formula  system  method  remark  result
unsupported (010) nanosheet comprising 6 cationic layers of m-HfO2 (P21/c)  with 1 × (O replaced by NH) on each face per 26 Å² cell  HSE06 on r²SCAN+rVV10 geometries  not checked against measurements; sensitive to the arrangement of H  size of the vacuum-level shift from one face to the other 0.00 eV; ionization potential change ΔI compared with the bare slab (bulk valence band top to vacuum level, both faces averaged) -1.19 eV
Pca2_1 Hf0.5Zr0.5O2 (110) slab in vacuum (8 cation layers)  polar axis c, Hf and Zr in alternate planes, with 1 NH3 taken up on each face per 37 Å² cell  r²SCAN on r²SCAN+rVV10 geometries  not checked against measurements; sensitive to the arrangement of H  size of the vacuum-level shift from one face to the other 0.00 eV
freestanding (112)-oriented tetragonal ZrO2 (P42/nmc) thin film with a thickness of 8 cation layers  indexed on a 3.6 × 3.6 × 5.2 Å cell, with 2 H2O taken up on each face per 37 Å² cell  LDA on r²SCAN+rVV10 geometries  not checked against measurements; it may have no barrier to the lower form; sensitive to the arrangement of H; only metastable  size of the vacuum-level shift from one face to the other 0.00 eV